crystal & symmetry & functional & result \\
\hline
BaIrAl$_3$ & Imma, no. 74 & r2SCAN+rVV10 & ΔE$_f$ -0.62 eV atom⁻¹ \\
Pm$_3$Au$_5$ & P$\bar{6}$2m, no. 189 & r2SCAN & ρ 12.60 g cm⁻³; decomposition energy ΔE$_d$ (compound minus competing phases) 30 meV atom⁻¹; density of states at the Fermi level 0.59 per eV per atom \\